[ensemble Monte Carlo (on r2SCAN's valleys corrected by HSE06)] AgZnGaTe₃ (Cm, monoclinic): electron drift velocity at 20 kV/cm = 1.065 10⁷ cm/s
[r2SCAN+U] Ag₂CuMnO₄ (P2/m, monoclinic): ΔH_f = -1.03 eV per atom
[isotropic Eliashberg theory in r2SCAN] Sc₄GeS₃ (I4/mmm, tetragonal): T_c from the isotropic Eliashberg equations using r2SCAN with any SOC correction applied = 0.0 K
[DFT-HSE06] Ba₃Al₃NbSi₂O₁₄ (P321, trigonal): cell volume per atom = 13.8 Å³/atom
[DFT-r2SCAN] Sc5Ir2Ga5 (Immm), (010) surface: E_surf = 1.55 J/m2
[DFT-r2SCAN] Y₅Ge₆(151) surface (Cmmm, orthorhombic): work function = 3.68 eV
[Boltzmann equation in r2SCAN, with Ge's mass set to 300] AlGeO₃ (P-31m, trigonal), temperature: 300, mass of: Ge, mass: 300.0: orientation-averaged phonon thermal conductivity at 300 K from the Boltzmann transport equation using r²SCAN and a modified mass for one element = 32.54 W m⁻¹ K⁻¹, phonon thermal conductivity κ_ph in the highest-κ direction at 300 K, from the Boltzmann equation with r2SCAN and a modified mass for one element = 35.03 W m⁻¹ K⁻¹, κ_lat along the lowest-conductivity axis (T = 300 K, BTE, r²SCAN, mass of one atomic species changed) = 27.57 W m⁻¹ K⁻¹, κ_L,max/κ_L,min at 300 K (r²SCAN, BTE, mass of one element modified) = 1.27, κ_lat (avg., isotopically pure, 300 K, r2SCAN-BTE, mass of one element modified) = 35.93 W m⁻¹ K⁻¹, average frequency-normalised phonon broadening at 300 K from Boltzmann transport in r2SCAN with a modified mass for one element = 0.71 %
[r2SCAN+U] BeCr2O4 (Pnma) (remark: without scattering by spins): lattice thermal conductivity along the a axis at 300 K from the Boltzmann transport equation with r2SCAN+U = 40.55 W m⁻¹ K⁻¹, b-axis κ_L at 300 K from the phonon BTE with r2SCAN+U = 49.43 W m⁻¹ K⁻¹, r²SCAN+U Boltzmann transport lattice thermal conductivity κ_lat along [001] at 300 K = 53.17 W m⁻¹ K⁻¹, lattice thermal conductivity along the most conductive direction at 300 K (BTE, r2SCAN+U) = 53.17 W m⁻¹ K⁻¹, orientation-averaged κ_ph at 300 K with all elements monoisotopic (Boltzmann transport, r2SCAN with a Hubbard U correction) = 48.49 W m⁻¹ K⁻¹
[DFT-r2SCAN] LiBa₂Ag₃Bi₄ (P4mm, tetragonal): net magnetic moment μ = 0.00 Bohr magnetons per atom
[DFT-r2SCAN] Ba₅Mg₄Ag₄(210) surface (I4/m, tetragonal): E_surf = 0.54 J/m2
[DFT-r2SCAN] NaCa₂OsO₆ (P2₁, monoclinic): net magnetic moment μ = 0.10 Bohr magnetons per atom
[phonons alone in r2SCAN, at 300 K] LaRuSi₃ (I4mm, tetragonal): r2SCAN electron mean free path at 300 K = 6.9 nm
[QSGW with the vertex] Cu₂B₂Se₃S (C2, monoclinic): E_g (QSGW with vertex corrections) = 2.64 eV, minimum direct band gap from QSGW with vertex corrections = 2.64 eV
[an optimally tuned hybrid (PBE-based)] Mg₂GaSbO₆ (R3, rhombohedral): optimally tuned short-range exact-exchange fraction = 28.2 %, spatial spread of the Wannier orbital on which the hybrid functional is tuned = 0.90 Å²
[DFT-r2SCAN] SrPrAl₃O₇(021) surface (Cmm2, orthorhombic) (remark: may be polar): E_surf = 1.56 J/m2
[Slack's formula on r2SCAN's elastic constants] Be4WO7 (F-43m): κ_lat at 300 K from Slack's equation = 20.88 W m⁻¹ K⁻¹
[DFT-HSE06] CsCu2TaSe4 (Ama2): calculated energy band gap = 2.74 eV
[DFT-HSE06] monoclinic HfO₂ (P2₁/c, monoclinic) (remark: without LO-TO splitting): top zone-centre optical mode = 774 cm-1; vs lab value: highest zone-centre phonon 774 cm⁻¹ (monoclinic, highest Raman-active mode, Raman spectroscopy)
[r2SCAN+rVV10] claudetite II (As₂O₃): calculated density = 4.11 g/cm3, energy relative to the most stable decomposition products = 7 meV per atom, cohesive energy E_c = 4.23 eV per atom; vs lab value: density 4020 kg/m³ (monoclinic (claudetite II)), cohesive energy 4.1007 eV per atom (claudetite, 0 K)
[r2SCAN+rVV10] ZnC₂O₄N₄H₆ (Pc, monoclinic): calculated density = 2.58 g/cm3, energy relative to the most stable decomposition products = 122 meV per atom, cohesive energy E_c = 4.32 eV per atom
[DFT-r2SCAN] Sn₅SbTe₄ (I4/mmm, tetragonal): square root of the Fermi-surface average of v_F² = 6.83 10⁵ m/s, ħω_p,a = 3.38 eV, ω_p (E ∥ b) = 3.38 eV, intraband plasma frequency for c-axis polarisation = 2.29 eV
[DFT-HSE06] Ga₂Al₂GeO₈ (C2/m, monoclinic): cell volume per atom = 10.2 Å³/atom
[DFT-r2SCAN] Sc₂RhGa (Fm-3m, cubic), spin-orbit: if heavy: r2SCAN square-wire resistivity ρ (w = 8 nm, T = 300 K, any SOC correction included) = 31.1 uOhm cm
[DFT-HSE06] InAlS₂ (P3m1, trigonal): calculated energy band gap = 1.38 eV